Simulation summary

La$_2$SH$_4$ (R$\bar{3}$m, rhombohedral), in the Ac$_2$SH$_4$ lattice; r2SCAN; ε$_s$ 19.4
MgLi$_2$SiSSe$_3$ (Cm, monoclinic); PBEsol; ε$_s$ 7.4
scheelite-type ScVO$_4$ (I4$_1$/a, tetragonal), -1.5% equibiaxial strain in (001); PBEsol; ε$_s$ 21.6
Ba3In2As2P2 (C2); PBEsol (remark: doubtful); ε$_s$ 22.0
MgInAlO$_4$ (R3m, rhombohedral); PBEsol; ε$_s$ 8.9
ZrRhP (F$\bar{4}$3m, cubic); r2SCAN; ε$_s$ 20.7
GaAl$_3$P$_4$ (P3m1, trigonal); PBEsol; ε$_s$ 11.1
LiTiRhSi (F$\bar{4}$3m, cubic); PBEsol; ε$_s$ 30.5
YSc3O8 (Cm), -0.8% biaxial strain in the (010) plane; r2SCAN; ε$_s$ 12.6
scheelite-type CaMoO4 (I41/a), +2% biaxial strain in the (110) plane; PBEsol; ε$_s$ 12.5; vs experimental value: unstrained CaMoO4 (I41/a): static permittivity = 10.8 (ceramic, microwave frequency)
CsH2N (P21/m); PBEsol; ε$_s$ 20.1
LaGeNO2 (Imma); PBEsol (remark: doubtful); ε$_s$ 41.5